Computed values

ordinary Si-Si bond close to the interface of SiO₂ with Si₀.₇₅Ge₀.₂₅(001) coherently strained to Si, Si₀.₇₅Ge₀.₂₅ side of interface 1, d = 1.5 Å / r2SCAN meta-GGA (remark: one site in one model; shallow levels aren't counted) / lowest-energy charge state over the entire Si₀.₇₅Ge₀.₂₅ bandgap: 0.00 e
V_O carrying 2 extra H atoms near the interface of HfO₂/SiO₂ on a Si₀.₇₅Ge₀.₂₅(001) substrate strained to Si, 1.3 Å from SiO₂/Si₀.₇₅Ge₀.₂₅ interface 1 on the upper (001) face of Si₀.₇₅Ge₀.₂₅, within the amorphous SiO₂ / r2SCAN meta-GGA (remark: one site in one model; shallow levels aren't counted) / lowest-energy charge state over the entire Si₀.₇₅Ge₀.₂₅ bandgap: 0.00 e